## 2H-phase MoSe2 (P63/mmc) with 12.5% substitution of Ta for Mo (dopant density 2.0×10²¹ cm⁻³), bulk layered material, ordered neutral dopants, lattice constants fixed at pristine r2SCAN+rVV10 values, SOC neglected
TASK on r2SCAN+rVV10 geometries results
remark: the same calculation in HSE06 missed its lab check
optical effective mass along c (undoped host with as many holes in rigid bands): 1.59 m_e
optical effective mass perpendicular to c (undoped host with as many holes in rigid bands): 0.857 m_e

## bare TiN(100), etch step *Ti + *NH2 + HF(g) → *Ti-F + NH3(g) (HF turning NH2 into NH3; once the site has reacted with 2 HF), 1.16 nm² cell
RPBE//r2SCAN+rVV10 results
remark: not checked against measurements; its electronic state is in doubt
reaction energy (from the separated reactants to the adsorbed products, before desorption): -1.42 eV
desorption energy of the gaseous product: 0.79 eV

## the aqueous cleavage of the Si-Si bond of Si(SiH3)(CH3)(OH)-SiH3 (a cluster model of silicon with carbon) by HF, 3 further explicit waters, etchant at 1 mol/L, associative path
ωB97M-V/C-PCM//B3LYP-D4 results
remark: this method missed its lab check
Gibbs energy of the reactant complex relative to the separated reactants (25 °C): 20.7 kJ/mol
Gibbs energy of the first transition state relative to the separated reactants (Si-F forms and 2 H transfers, 25 °C): 86.6 kJ/mol
Gibbs energy of the intermediate relative to the separated reactants (adduct, 25 °C): 78.3 kJ/mol
Gibbs energy of the second transition state relative to the separated reactants (Si-Si breaks and 2 H transfers, 25 °C): 95.6 kJ/mol
Gibbs energy of the product complex relative to the separated reactants (25 °C): -104.5 kJ/mol

## fcc Cu(111)/O/fcc Cu(111) junction with 45.2 O atoms per nm², bottom-up layer sequence, 0° between close-packed rows, leads aligned with one another
r2SCAN + Landauer transport results
remark: this method missed its lab check on sharp joins of pure metals; an idealized interface; a lower structure may exist
specific resistance: 25.1 fΩ m²
mean electron reflection probability: 96.6 %
Landauer conductance per area: 0.03847 ×10¹⁵ S/m²

## nitrided SiO2/Si(001), mean line of the regular Si atoms inside the Si in a stack
PBEsol on HSE06 geometries results
remark: one small model of the interface; the frozen core made Si's shifts 12% too large in test molecules
standard deviation over atoms of the initial-state Si 2p shift: 0.07 eV

## bilayer H-MoTe2 with 3R-type AbA BcB stacking, stacking written from the bottom layer up, anion sites capitalized
rev-vdW-DF2 with spin-orbit coupling results
remark: not checked against measurements
valence band maximum relative to the vacuum above (at K): -4.955 eV
share of the valence band maximum on layer 1 from the bottom: 2 %
share of the valence band maximum on layer 2 from the bottom: 98 %
conduction band minimum relative to the vacuum above (at 0.57 of the way from Γ to K): -4.055 eV
share of the conduction band minimum on layer 1 from the bottom: 62 %
share of the conduction band minimum on layer 2 from the bottom: 38 %

## cubic boron arsenide (BAs) (F-43m, #216), Lomer dislocation, Burgers vector 1/2⟨110⟩, line along ⟨110⟩, glide plane (001), core structure: 5/7 ring, dipole array with cores 16 Å apart
HSE06 on r2SCAN geometries results
remark: not checked against measurements; the crystal between the cell's cores is strongly sheared
line energy (core and elastic parts, mean of the As and B cores): 1.769 eV/Å

## tetragonal (P42/nmc) Hf0.5Zr0.5O2:Ca with Ca at a cation-site fraction of 6.25% and compensating V_O at an O-site fraction of 3.12%, epitaxial constraint: polar phase (001), biaxial strain -2%, orientation of lowest energy for this phase, 1 SQS, Hf15Zr15Ca2O62
r2SCAN+rVV10 results
remark: the tetragonal cell is distorted, and is tetragonal only on average
mean Born effective charge of Ca: 2.54 e
mean Born effective charge of Hf: 5.20 e
mean Born effective charge of Zr: 5.34 e
mean Born effective charge of O: -2.63 e

## HCl-induced Si–O bond scission in Si(OSiH3)2(CH3)–OSiH3 (low-k OSG cluster model) in water, microsolvated by 3 additional H2O, c(preassociated etchant) = 1 mol/L, competing associative path, not the lowest path found
LC-ωPBE-D3(BJ)/SMD//B3LYP-D4 results
remark: this method missed its lab check
Gibbs energy barrier at 25 °C (largest rise from the reactants or any minimum reached first): 92.2 kJ/mol

## elementary step Rh(cyclo[CCHCHCHCH])(CO)2(ads) → Rh(CO)2(ads) + cyclo[CCHCHCHCH](ads) on the Rh(211) surface
optB88-vdW//rev-vdW-DF2 results
remark: the same calculation in rev-vdW-DF2 missed its lab check; the saddle has no imaginary mode on a rigid slab; the barrier may be too low, as DFT didn't follow the whole path
activation barrier from the adsorbed reactant: 0.78 eV

## rock-salt MgO with 4 Be for Mg in 16 formula units, one quasi-random cell, (111) film at -2% biaxial strain, space group P1
DD-PBE0 on r2SCAN+rVV10 geometries results
remark: not checked against measurements; for one orientation of the dopants
calculated band gap: 8.0 eV

## gaseous AlEt3, name: triethylaluminium
CCSD(T)//ωB97X-D3(BJ) results
vertical ionization energy: 9.14 eV
adiabatic ionization energy: 8.30 eV